DFT results

At the DD-PBE0 on r2SCAN+rVV10 geometries level, LaAlO$_{3}$ (perovskite) (Imma phase under +1% (001) epitaxial strain) (remark: not checked against measurements) shows a computed E$_{g}$ of 5.40 eV.
According to rev-vdW-DF2 with spin-orbit coupling, an antiparallel bilayer of GaSe-type AlS on H-MoTe2 in AbA BaaB stacking (sites labeled bottom to top, uppercase for anions and lowercase for cations, strained to the same lattice parameter) (remark: not checked against measurements) has a computed E$_{g}$ of 0.64 eV.
At the HSE06 on r2SCAN+rVV10 geometries level, wurtzite GaN co-doped with Mg (8.33% of cation sites) and Zr (8.33% of cation sites) (stress-free, Ga$_{40}$Mg$_{4}$Zr$_{4}$N$_{48}$ SQS supercell, one configuration) (remark: this method missed its lab check) shows a computed E$_{g}$ (counting any defect levels) of 3.13 eV.
According to HSE06 on r2SCAN+rVV10 geometries, vacancy-compensated, anion-doped Pca2₁ HfO$_{2}$ with N on 6.25% of anion sites and 3.12% of O sites empty (Pbcm-mediated uniform switching, O displaced through the metal planes, Hf$_{32}$O$_{58}$N$_{4}$ supercell, no external stress) has a computed E$_{g}$ (at the transition state) of 4.24 eV.
At the HSE06 on r2SCAN+rVV10 geometries level, wurtzite Ga0.75Sc0.25N with B on 16.7% of the cation sites (stress-free, one quasi-random Ga28Sc12B8N48 cell, uniform polarization reversal through the layered hexagonal structure) shows a computed E$_{g}$ (at the transition state) of 3.01 eV.
At the HSE06 on r2SCAN+rVV10 geometries level, the antipolar Pbca phase of Hf$_{0.5}$Zr$_{0.5}$O$_{2}$ with Y substituted on 6.25% of the cation sites and 1.56% of the O sites vacant for charge compensation (in-plane cell vectors of the polar phase's (001) plane scaled by +2% biaxial strain, own orientation of lowest energy, one special quasi-random Hf$_{15}$Zr$_{15}$Y$_{2}$O$_{63}$ cell) (remark: not checked against measurements) shows a computed E$_{g}$ (counting any defect levels) of 5.09 eV.
According to DFT (PBEsol), t-HfO$_{2}$:Pb (P42/nmc) with 3.12% Pb on the cation sublattice and 1.56% charge-compensating V_O on the O sublattice (stress-free, Hf$_{31}$PbO$_{63}$ SQS supercell, one configuration) (remark: not checked against measurements; the tetragonal cell is distorted, and is tetragonal only on average) has a computed E$_{g}$ (counting any defect levels) of 3.73 eV.
At the HSE06 on r2SCAN+rVV10 geometries level, antipolar orthorhombic (Pbca) Hf$_{0.5}$Zr$_{0.5}$O$_{2}$ with Ge on 6.25% of cation sites and uncompensated O vacancies on 1.56% of O sites (stress-free, Hf$_{15}$Zr$_{15}$Ge$_{2}$O$_{63}$ SQS supercell, one configuration) (remark: not checked against measurements) shows a computed E$_{g}$ (counting any defect levels) of 3.95 eV.